First-principles data

Hf2Zr3In (P4/mmm) | HSE06 | density of states within about 0.2 eV of the Fermi energy: 0.889 states/eV per atom
orthorhombic GaLi2 (Cmcm) | PBEsol | density of states within about 0.2 eV of the Fermi energy: 0.237 states/eV per atom
tetragonal AsGeHf (P4/nmm) | MS0 | density of states within about 0.2 eV of the Fermi energy: 0.330 states/eV per atom
tetragonal Ta4VW (P4/mmm) | r2SCAN | density of states within about 0.2 eV of the Fermi energy: 1.171 states/eV per atom | unscreened plasma energy averaged over polarisation directions: 6.552 eV | intraband plasma energy for polarisation parallel to the basal plane: 7.229 eV | intraband plasma frequency ωp (E ∥ c): 4.924 eV | orientation-averaged ρλ product: 6.051 10⁻¹⁶ Ω m² | ab-plane ρ × λ: 4.827 10⁻¹⁶ Ω m²
hexagonal Hf2OS (P6_3/mmc), on the lattice of Hf2CS | HSE06 | density of states within about 0.2 eV of the Fermi energy: 0.640 states/eV per atom
cubic AuFe4Zr (F-43m), -1.5% biaxial strain in the (001) plane | BEEF-vdW | density of states within about 0.2 eV of the Fermi energy: 0.917 states/eV per atom | spin polarization ratio near the Fermi energy: -53.45 % | maximum spin magnetic moment on a single atom: 2.259 Bohr magnetons | strain energy: 4.957 meV/atom | avg. in-plane stress (+ = tension): -3.572 GPa
tetragonal In3LaPt (I4mm) | PBEsol | density of states within about 0.2 eV of the Fermi energy: 0.495 states/eV per atom | unscreened plasma energy averaged over polarisation directions: 4.521 eV | intraband plasma energy for polarisation parallel to the basal plane: 4.824 eV | intraband plasma frequency ωp (E ∥ c): 3.843 eV | orientation-averaged ρλ product: 15.89 10⁻¹⁶ Ω m² | ab-plane ρ × λ: 14.09 10⁻¹⁶ Ω m²
tetragonal MoNTi (P4/mmm) | r2SCAN | density of states within about 0.2 eV of the Fermi energy: 0.792 states/eV per atom | avg. Fermi velocity vF: 4.112 10⁵ m/s | unscreened plasma energy averaged over polarisation directions: 6.460 eV | intraband plasma energy for polarisation parallel to the basal plane: 6.949 eV | intraband plasma frequency ωp (E ∥ c): 5.348 eV | orientation-averaged ρλ product: 6.219 10⁻¹⁶ Ω m²
orthorhombic HfNTi2 (Cmmm) | PBEsol | density of states within about 0.2 eV of the Fermi energy: 0.415 states/eV per atom | avg. Fermi velocity vF: 3.725 10⁵ m/s | Voigt–Reuss–Hill shear modulus: 97.62 GPa | VRH-averaged elastic modulus E: 242.6 GPa | isotropic Poisson ratio (VRH): 0.243 | polycrystalline P-wave velocity: 5.889 km s⁻¹
cubic MgRhZnZr (F-43m) | r2SCAN | density of states within about 0.2 eV of the Fermi energy: 0.646 states/eV per atom | avg. Fermi velocity vF: 4.442 10⁵ m/s | unscreened plasma energy averaged over polarisation directions: 4.614 eV | orientation-averaged ρλ product: 10.92 10⁻¹⁶ Ω m²
TiGeSi (Cmmm), on the lattice of WGeSi | PBEsol | density of states within about 0.2 eV of the Fermi energy: 0.815 states/eV per atom | unscreened plasma energy averaged over polarisation directions: 5.617 eV | orientation-averaged ρλ product: 8.187 10⁻¹⁶ Ω m²
NiSi2 (Fm-3m), +0.75% biaxial strain in the (110) plane | HISS | density of states within about 0.2 eV of the Fermi energy: 0.223 states/eV per atom | avg. Fermi velocity vF: 7.739 10⁵ m/s | strain energy: 0.667 meV/atom | avg. in-plane stress (+ = tension): 1.747 GPa